Simulation summary

theta-Al2O3, H interstitial defect, spin magnetic moments of 1 and 0 μB in charge states 0 and -1, respectively by HISS (remark: one charge is never the lowest (negative U); such values missed their lab check) => vertical emission energy if radiative (electron capture at charge 0) 0.96 eV, vertical photoionization energy (electron release from charge -1) 6.30 eV, vertical emission energy if radiative (hole capture at charge -1) 1.53 eV, vertical photoionization energy (hole release from charge 0) 6.87 eV
4H-CSi, C self-interstitial adjacent to a substitutional P impurity at the C site, quasi-cubic (k) C site, total magnetic moment 0 μB for q = +3 and 1 μB for q = +2, metastable configuration for q = +3 by r²SCAN (remark: it has rearranged away from the named sites; the pair isn't bound at some charges; one charge would lose its carrier to a band; such energies were too low in their lab check) => vertical emission energy if radiative (electron capture at charge +3) 1.92 eV, vertical photoionization energy (hole release from charge +3) 0.69 eV
MgO (Fm-3m), Mn on Mg's site, net spin 3 μB at charge +2 and 4 μB at charge +1 by DD-r²SCAN (remark: such values missed their lab check) => vertical emission energy if radiative (electron capture at charge +2) 4.58 eV, vertical photoionization energy (electron release from charge +1) 7.96 eV, vertical emission energy if radiative (hole capture at charge +1) 0.66 eV, vertical photoionization energy (hole release from charge +2) 4.04 eV
monoclinic O2Zr, substitutional Ir impurity at the Zr site, spin magnetic moments of 2 and 1 μB in charge states +1 and 0, respectively by HSE06 (remark: the spin is unsure; such energies were too low in their lab check) => vertical emission energy if radiative (electron capture at charge +1) 2.68 eV, vertical photoionization energy (electron release from charge 0) 4.37 eV
diamond cubic Si (Fd-3m), Zn on Si's site next to interstitial Cu, net spin 1 μB at charge 0 and 0 μB at charge -1 by r²SCAN (remark: such energies were too low in their lab check) => vertical emission energy if radiative (electron capture at charge 0) 0.51 eV, vertical photoionization energy (electron release from charge -1) 0.59 eV, vertical emission energy if radiative (hole capture at charge -1) 0.18 eV, vertical photoionization energy (hole release from charge 0) 0.27 eV
α-quartz O2Si, Li interstitial defect adjacent to a substitutional N impurity at the O site, spin magnetic moments of 1 and 0 μB in charge states +1 and 0, respectively by DD-r²SCAN (remark: such values missed their lab check) => vertical emission energy if radiative (electron capture at charge +1) 4.94 eV, vertical photoionization energy (electron release from charge 0) 7.86 eV, vertical emission energy if radiative (hole capture at charge 0) 2.72 eV, vertical photoionization energy (hole release from charge +1) 5.64 eV
rhombohedral AlLaO3, substitutional Cu impurity at the Al site, spin magnetic moments of 2 and 1 μB in charge states 0 and -1, respectively by HSE06 (remark: such energies were too low in their lab check) => vertical emission energy if radiative (electron capture at charge 0) 2.45 eV, vertical photoionization energy (electron release from charge -1) 4.55 eV, vertical emission energy if radiative (hole capture at charge -1) 0.91 eV, vertical photoionization energy (hole release from charge 0) 3.02 eV
HfO2 (Pca2_1, orthorhombic), substitutional N impurity at the O site, O site with 4 Hf ligands, mean bond length 2.18 Å, net spin moment 0 μB when the charge is +5 and 1 μB when it is +4, metastable geometry at charge +4 by r²SCAN (remark: it has rearranged away from the named sites; one charge is never the lowest (negative U); an unsure charge correction; a lower structure may be missing; such energies were too low in their lab check) => vertical emission energy if radiative (electron capture at charge +5) 0.81 eV, vertical photoionization energy (hole release from charge +5) 4.12 eV